We ran DFT-r2SCAN on the neutral Al vacancy (V(Al)) (site 1 of 2) in orthorhombic Al4GeSiO10 [Amm2] (48-site supercell) (remark: doubtful) and found that its net spin magnetisation per cell is 3 Bohr magnetons.
We ran DFT (LDA) on Ga substituting for Zn in Rb2ZnAsH [P21/m] (1 in 6) and found that its net spin magnetisation per cell is 1 Bohr magnetons and its largest atomic spin magnetic moment is 0.323 Bohr magnetons.
When a neutral Hg vacancy (site 3 of 3) in Cd2Hg5Te7 [I-4m2] (28-atom cell) is calculated with DFT-r2SCAN (remark: doubtful), the net spin magnetisation per cell is 0.313 Bohr magnetons and the largest atomic spin magnetic moment is 0.045 Bohr magnetons.
When substitutional Sn on the Te site (Sn(Te)) in hexagonal ZnTe [P6422] (substitution level 1/12) is calculated with DFT-HSE06 (remark: doubtful), the net spin magnetisation per cell is 0.500 Bohr magnetons and the largest atomic spin magnetic moment is 0.076 Bohr magnetons.
We ran DFT-PBEsol on the neutral Zn vacancy (V(Zn)) in monoclinic Mg4CdZnO6 [C2/m] (48-site supercell) (remark: doubtful: the moment doesn't fit the electron count, so bands are partly filled on this k-mesh) and found that its net spin magnetisation per cell is 1.799 Bohr magnetons and its largest atomic spin magnetic moment is 0.130 Bohr magnetons.
We ran DFT-PBEsol on substitutional Nb on the Ge site (Nb(Ge)) in ilmenite-type ZnGeO3 [R-3] (Nb doping level: 12.5%) (remark: doubtful) and found that its net spin magnetisation per cell is 0.481 Bohr magnetons and its largest atomic spin magnetic moment is 0.233 Bohr magnetons.
We ran DFT-PBEsol on a neutral Co vacancy in Ca3CoMnO6 [R-3c] (44-atom cell) and found that its net spin magnetisation per cell is 23 Bohr magnetons and its largest atomic spin magnetic moment is 2.745 Bohr magnetons.
We ran r²SCAN+D3(BJ) on substitutional Ag on the Cd site (Ag(Cd)) in tetragonal CdIn2O4 [I41/amd] (substitution level 1/4) and found that its net spin magnetisation per cell is 1 Bohr magnetons and its largest atomic spin magnetic moment is 0.361 Bohr magnetons.
We ran ωB97X on substitutional Zn on the Sn site (Zn(Sn)) in orthorhombic Cd2SnO4 [Pbam] (substitution level 1/4) and found that its net spin magnetisation per cell is 2 Bohr magnetons and its largest atomic spin magnetic moment is 0.344 Bohr magnetons.
We ran DFT (LDA) on substitutional Cl on the N site (Cl(N)) in cubic CuBC4N4 [P-43m] (substitution level 1/16) (remark: doubtful: the run may have ended in a false, metastable or unconverged electronic or spin state) and found that its net spin magnetisation per cell is 0.000 Bohr magnetons and its largest atomic spin magnetic moment is 0.000 Bohr magnetons.
When Hf substituting for Ga (site 2 of 2) in γ-GaSe [R3m] (1 in 14) is calculated with r²SCAN+D3(BJ), the net spin magnetisation per cell is 1 Bohr magnetons and the largest atomic spin magnetic moment is 0.366 Bohr magnetons.
When substitutional Te on the Br site (Te(Br)) (site 1 of 3) in orthorhombic NaGaBr4 [Pnma] (substitution level 1/16) is calculated with DFT-r2SCAN, the net spin magnetisation per cell is 1 Bohr magnetons and the largest atomic spin magnetic moment is 0.459 Bohr magnetons.
When the neutral O vacancy (V(O)) in monoclinic AgMnO2 [C2/m] (36-site supercell) is calculated with DFT-r2SCAN (remark: not the ground state), the net spin magnetisation per cell is 36 Bohr magnetons and the largest atomic spin magnetic moment is 3.530 Bohr magnetons.
We ran SCAN+rVV10 on substitutional Si on the N site (Si(N)) (3-fold site) in orthorhombic SrN6 [Fddd] (substitution level 1/36) and found that its net spin magnetisation per cell is 1 Bohr magnetons and its largest atomic spin magnetic moment is 0.325 Bohr magnetons.
We ran DFT-PBEsol on F substituting for O in Cs2MoOCl5 [I4mm] (1 in 4) and found that its net spin magnetisation per cell is 5 Bohr magnetons and its largest atomic spin magnetic moment is 1.099 Bohr magnetons.
When substitutional Pt on the W site (Pt(W)) in hexagonal WO3 [P6/mmm] (Pt doping level: 11.1%) is calculated with r²SCAN+SOC (remark: doubtful: the moment doesn't fit the electron count, so bands are partly filled on this k-mesh), the net spin magnetisation per cell is 1.8 Bohr magnetons, the largest atomic spin magnetic moment is 0.478 Bohr magnetons and the maximum on-site orbital magnetic moment (absolute value) is 0.107 Bohr magnetons.
When substitutional P on the S site (P(S)) in tetragonal FrNa2AsS4 [I-42m] (substitution level 1/16) is calculated with r²SCAN+D3(BJ)-ATM, the net spin magnetisation per cell is 1 Bohr magnetons and the largest atomic spin magnetic moment is 0.435 Bohr magnetons.
We ran rVV10 on substitutional As on the Se site (As(Se)) (next to 3 Pt) in trigonal HfPtS2Se2 [P3m1] (substitution level 1/8) (remark: doubtful) and found that its net spin magnetisation per cell is 0.051 Bohr magnetons and its largest atomic spin magnetic moment is 0.009 Bohr magnetons.
We ran DFT-PBEsol on the neutral Na vacancy (V(Na)) (site 3 of 4) in triclinic Na4CoO4 [P-1] (36-site supercell) (remark: not the ground state) and found that its net spin magnetisation per cell is 19 Bohr magnetons and its largest atomic spin magnetic moment is 2.914 Bohr magnetons.
We ran vdW-DF2 on substitutional Cl on the F site (Cl(F)) in cubic MgTl2MnF6 [Fm-3m] (substitution level 1/18) and found that its net spin magnetisation per cell is 15 Bohr magnetons and its largest atomic spin magnetic moment is 4.633 Bohr magnetons.
We ran optB86b-vdW on substitutional Ag on the Pt site (Ag(Pt)) (next to 4 Co and 8 Fe) in monoclinic Fe4CoPt3 [C2/m] (substitution level 1/12) (remark: doubtful: the cells may differ in a second way, such as a distortion that only some of them made, so their differences needn't come from the stated change) and found that its net spin magnetisation per cell is 56.36 Bohr magnetons and its largest atomic spin magnetic moment is 2.892 Bohr magnetons.
When substitutional Cd on the Ni site (Cd(Ni)) in trirutile-type NiTa2O6 (substitution level 1/4) is calculated with AM05, the net spin magnetisation per cell is 6 Bohr magnetons and the largest atomic spin magnetic moment is 1.546 Bohr magnetons.
We ran DFT-HSE06 on substitutional Cr on the Ag site (Cr(Ag)) in stannite Ag2ZnSnS4 (Cr doping level: 10%) and found that its net spin magnetisation per cell is 5 Bohr magnetons and its largest atomic spin magnetic moment is 4.029 Bohr magnetons.
When a neutral F interstitial in MgV2O2F6 [C2] (33-atom cell) is calculated with DFT-r2SCAN, the net spin magnetisation per cell is 5 Bohr magnetons and the largest atomic spin magnetic moment is 0.800 Bohr magnetons.